{"compound": "Rb3TlCl4", "space_group": "I4/mmm", "system": "+3% biaxial strain in the (100) plane, other dimensions held", "method": "rev-vdW-DF2", "ΔE vs. the undeformed cell [meV atom⁻¹]": 8.667, "average in-plane normal stress (+ tensile, − compressive) [GPa]": 1.188}
{"compound": "trimagnesium dinitride", "space_group": "R-3c, No. 167", "system": "uniaxial [0001] strain of -1%", "method": "r2SCAN", "ΔE vs. the undeformed cell [meV atom⁻¹]": 0.745, "uniaxial stress (tension positive) [GPa]": -1.901}
{"compound": "TiGaSi", "space_group": "Cmcm, No. 63", "system": "biaxially strained by +2.4% in the (001) plane, cell otherwise fixed", "method": "SevenNet-0 (machine-learned potential)", "ΔE vs. the undeformed cell [meV atom⁻¹]": 13.54, "average in-plane normal stress (+ tensile, − compressive) [GPa]": 5.769}
{"compound": "HfZrS2Se2", "space_group": "Cm, No. 8", "system": "uniaxial ε_[010] = +3%, ε⊥ = 0", "method": "rev-vdW-DF2", "ΔE vs. the undeformed cell [meV atom⁻¹]": 7.707, "uniaxial stress (tension positive) [GPa]": 3.496}
{"compound": "cubic perovskite potassium metatantalate", "system": "uniaxial [001] strain of +2.4%", "method": "LAK", "ΔE vs. the undeformed cell [meV atom⁻¹]": 8.502, "uniaxial stress (tension positive) [GPa]": 8.897}
{"compound": "Be4Se3O", "space_group": "P-43m, No. 215", "system": "uniaxial ε_[110] = +2%, ε⊥ = 0", "method": "PET-OMat-S (machine-learned potential)", "ΔE vs. the undeformed cell [meV atom⁻¹]": 3.267, "uniaxial stress (tension positive) [GPa]": 3.520}
{"compound": "CaPdF6", "space_group": "Fm-3m, No. 225", "system": "+2% (111) biaxial strain", "method": "LDA", "ΔE vs. the undeformed cell [meV atom⁻¹]": 1.545, "average in-plane normal stress (+ tensile, − compressive) [GPa]": 0.764}
{"compound": "MgHgS2", "space_group": "P-4m2", "system": "-1% uniaxial strain along [100]", "method": "r2SCAN", "ΔE vs. the undeformed cell [meV atom⁻¹]": 0.396, "uniaxial stress (tension positive) [GPa]": -0.503}
{"compound": "Ga2AlAs3", "space_group": "I-4m2, No. 119", "system": "+2% (001) biaxial strain", "method": "N12", "ΔE vs. the undeformed cell [meV atom⁻¹]": 5.944, "average in-plane normal stress (+ tensile, − compressive) [GPa]": 2.197}
{"compound": "orthorhombic strontium zirconium trioxide", "space_group": "Pnma, No. 62", "system": "+2% (001) biaxial strain", "method": "rigid-ion Morse (force field)", "ΔE vs. the undeformed cell [meV atom⁻¹]": 9.935, "average in-plane normal stress (+ tensile, − compressive) [GPa]": 5.567}
{"compound": "3R-tungsten(IV) sulfide", "system": "+2.25% [11-20]/[0001] shear strain", "method": "vdW-DF-cx", "ΔE vs. the undeformed cell [meV atom⁻¹]": 0.623, "τ [GPa]": 0.491}
{"compound": "Sr2Mg3O5", "space_group": "Immm, No. 71", "system": "uniaxial [001] strain of +0.8%", "method": "SevenNet-l3i5+D3(BJ) (machine-learned potential)", "ΔE vs. the undeformed cell [meV atom⁻¹]": 0.465, "uniaxial stress (tension positive) [GPa]": 1.424}
{"compound": "SrCaS2", "space_group": "R-3m, No. 166", "system": "biaxially strained by +3% in the (10-10) plane, cell otherwise fixed", "method": "PET-MAD-S 1.6 (machine-learned potential)", "ΔE vs. the undeformed cell [meV atom⁻¹]": 18.35, "average in-plane normal stress (+ tensile, − compressive) [GPa]": 3.619}
{"compound": "In4As3Sb", "space_group": "R3m, No. 160", "system": "-0.5% (0001) biaxial strain", "method": "PBEsol", "ΔE vs. the undeformed cell [meV atom⁻¹]": 0.495, "average in-plane normal stress (+ tensile, − compressive) [GPa]": -0.536}
{"compound": "Ga2AlBP4", "space_group": "P3m1, No. 156", "system": "+3% (10-10) biaxial strain", "method": "r2SCAN+rVV10+SOC", "ΔE vs. the undeformed cell [meV atom⁻¹]": 22.07, "average in-plane normal stress (+ tensile, − compressive) [GPa]": 6.250}
{"compound": "CdZn4S2Te3", "space_group": "R3m, No. 160", "system": "+1.6% (10-10) biaxial strain", "method": "PBEsol", "ΔE vs. the undeformed cell [meV atom⁻¹]": 3.877, "average in-plane normal stress (+ tensile, − compressive) [GPa]": 1.506}
{"compound": "GeSi3", "space_group": "R-3, No. 148", "system": "uniaxial [0001] strain of +1%", "method": "Tersoff (force field)", "ΔE vs. the undeformed cell [meV atom⁻¹]": 0.661, "uniaxial stress (tension positive) [GPa]": 1.118}
{"compound": "Al4P3As", "space_group": "P-4m2, No. 115", "system": "uniaxial [100] strain of +1.6%", "method": "r2SCAN", "ΔE vs. the undeformed cell [meV atom⁻¹]": 2.174, "uniaxial stress (tension positive) [GPa]": 2.061}
{"compound": "Mg2ZnN2", "space_group": "I4/mmm", "system": "+1% uniaxial strain along [100]", "method": "vdW-DF-C09", "ΔE vs. the undeformed cell [meV atom⁻¹]": 0.934, "uniaxial stress (tension positive) [GPa]": 2.486}
{"compound": "CaBi", "space_group": "P63/mmc", "system": "+0.8% biaxial strain in the (0001) plane", "method": "HSE06", "remark": "doubtful", "ΔE vs. the undeformed cell [meV atom⁻¹]": 1.186}
{"compound": "MoRuIrO6", "space_group": "P3m1, No. 156", "system": "+0.5% (0001) biaxial strain", "method": "PET-OMat-S (machine-learned potential)", "ΔE vs. the undeformed cell [meV atom⁻¹]": 0.652, "average in-plane normal stress (+ tensile, − compressive) [GPa]": 2.104}
{"compound": "KBrCl2", "space_group": "R-3m, No. 166", "system": "+4.5% [1-100]/[0001] shear strain", "method": "vdW-DF2", "ΔE vs. the undeformed cell [meV atom⁻¹]": -0.214, "τ [GPa]": -0.053}
{"compound": "LaY2LuO6", "space_group": "P3m1, No. 156", "system": "-1% (0001) biaxial strain", "method": "r2SCAN", "ΔE vs. the undeformed cell [meV atom⁻¹]": 2.427, "average in-plane normal stress (+ tensile, − compressive) [GPa]": -2.808}
{"compound": "dimagnesium tricarbide", "space_group": "Pnnm, No. 58", "system": "+2.25% [001]/[010] shear strain", "method": "PBEsol", "ΔE vs. the undeformed cell [meV atom⁻¹]": 0.458, "τ [GPa]": 0.520}
{"compound": "hexagonal iron monogermanide", "system": "-1.5% (10-10) biaxial strain", "method": "MACE-MPA-0 (machine-learned potential)", "ΔE vs. the undeformed cell [meV atom⁻¹]": 5.678, "average in-plane normal stress (+ tensile, − compressive) [GPa]": -4.435}
{"compound": "LaBN2", "space_group": "R-3m", "system": "-2.25% biaxial strain in the (10-10) plane", "method": "r2SCAN", "ΔE vs. the undeformed cell [meV atom⁻¹]": 11.20, "average in-plane normal stress (+ tensile, − compressive) [GPa]": -4.590}
{"compound": "In4AsSb3", "space_group": "Pmm2, No. 25", "system": "biaxially strained by +2% in the (001) plane, cell otherwise fixed", "method": "PBEsol", "ΔE vs. the undeformed cell [meV atom⁻¹]": 7.802, "average in-plane normal stress (+ tensile, − compressive) [GPa]": 1.800}
{"compound": "ScInN2", "space_group": "C2/m, No. 12", "system": "uniaxial ε_[001] = +2.4%, ε⊥ = 0", "method": "r2SCAN", "ΔE vs. the undeformed cell [meV atom⁻¹]": 7.045, "uniaxial stress (tension positive) [GPa]": 8.051}
{"compound": "MgCdSTe", "space_group": "R3m", "system": "+2% biaxial strain in the (0001) plane", "method": "PBEsol", "ΔE vs. the undeformed cell [meV atom⁻¹]": 5.542, "average in-plane normal stress (+ tensile, − compressive) [GPa]": 1.574}
{"compound": "InGa4P3Sb2", "space_group": "R3m, No. 160", "system": "+1.5% (0001) biaxial strain", "method": "PBEsol", "ΔE vs. the undeformed cell [meV atom⁻¹]": 4.639, "average in-plane normal stress (+ tensile, − compressive) [GPa]": 1.978}
{"compound": "HgZn4SSe4", "space_group": "R3m, No. 160", "system": "-0.5% (10-10) biaxial strain", "method": "r2SCAN", "ΔE vs. the undeformed cell [meV atom⁻¹]": 0.396, "average in-plane normal stress (+ tensile, − compressive) [GPa]": -0.549}
{"compound": "KCuO", "space_group": "I4/mmm, No. 139", "system": "-3% (001) biaxial strain", "method": "r2SCAN", "ΔE vs. the undeformed cell [meV atom⁻¹]": 10.06, "average in-plane normal stress (+ tensile, − compressive) [GPa]": -2.905}